DFT results

## thortveitite-type cadmium pyroarsenate, (110) surface, 11.1 Å film
DFT-PBEsol results
ionization potential: 7.33 eV

## AgHF2 in R-3m, (11-20) surface, 7.4 Å film
DFT (LDA) results
ionization potential: 6.31 eV

## trigonal LiSbTe₂ in P-3m1, (11-20) surface, 8.5 Å film
r²SCAN+rVV10 results
ionization potential: 4.83 eV

## monoclinic SnGeSb₄Te₈ in P2/m, isolated sheet, 2 layers
HSE06@PBE results
ionization potential: 4.69 eV

## monoclinic ordered Si₀.₅Ge₀.₅ in C2/m, (001) surface, 13.4 Å film, hydrogen-capped
DFT-PBEsol results
ionization potential: 4.67 eV

## wurtzite cadmium sulphide in P6₃mc, (10-10) surface, 10.7 Å film
PBE+D3(BJ) results
ionization potential: 5.91 eV
lab value: CdS (P63mc): ionisation energy 7.21 eV

## trigonal GeBrI in P3m1, isolated sheet, 1 layer
LDA+SOC results
remark: doubtful
ionization potential: 6.09 eV

## orthorhombic Ga₂AlN₃ in Imm2, (010) surface, 14.3 Å film
DFT-r2SCAN results
ionization potential: 6.12 eV

## orthorhombic Ga₃NAs₂ in Imm2, (100) surface, 3.8 Å film
DFT-PBE results
ionization potential: 5.44 eV

## YAlO₃ (yttrium orthoaluminate), (11-20)-cut slab, about 8 Å thick (on the ordered crystal's own axes)
DFT-PBE results
ionization potential: 6.44 eV

## beta-cesium chloride, (110) surface, 12.5 Å film
WC results
ionization potential: 5.21 eV
lab value: CsCl (Pm-3m): ionisation energy 7.71 eV (photoelectric threshold)

## rhombohedral SnSb₂Te₄ in R-3m, isolated sheet, 2 layers
DFT (LDA) results
ionization potential: 4.87 eV